Computed values

unsupported 12-cation-layer ZrO₂ (011) slab cleaved from the antipolar Pbca phase, Miller indices referred to a 10.1 × 5.3 × 5.1 Å cell, clean surface / one-shot HSE06 on r2SCAN+rVV10 orbitals and geometries (remark: not checked against measurements) / surface formation energy (mean of both faces) 1.6 J/m² / energy above the bulk monoclinic (P21/c) polymorph 364.0 meV per cation / polymorph energy of the bulk from which the slab was cut, measured from the monoclinic (P21/c) bulk 54.5 meV per cation
free-standing (001) slab of monoclinic (P21/c) HfO₂ with 6 cation layers, bare 2×1 slab / r2SCAN+rVV10 (remark: not checked against measurements) / surface formation energy (mean of both faces) 2.0 J/m² / energy above the bulk monoclinic (P21/c) polymorph 557.6 meV per cation / vacuum-level difference ΔE_vac between the two sides (absolute value) 0.00 eV
free-standing (1̄11) slab of monoclinic (P21/c) Hf₀.₅Zr₀.₅O₂ with 5 cation layers, 1 HCl adsorbed on each side of the slab per 44 Å² cell, alternating Hf and Zr cation planes / PBEsol on r2SCAN+rVV10 geometries (remark: not checked against measurements) / surface formation energy (mean of both faces, relative to the crystal and free HCl at 0 K) 0.4 J/m² / energy with respect to the bulk monoclinic (P21/c) phase and isolated HCl at 0 K 123.2 meV per cation / E_ads per HCl on the clean slab (negative if exothermic) -1.860 eV